formula & case & method & remark & reaction energy of the conversion [eV] \\
\hline
a-Al2O3 surface, no adsorbates & reaction Al* + TaCl5(g) → [1 Ta in Al's place, with 2 Cl adsorbed]* + AlCl3(g) at a top Al atom (originally bonded to 3 O), 1.11 nm² cell & ωB97M-V//r²SCAN+rVV10 & not checked against measurements; one patch of a glass that a learned potential made & -1.85 \\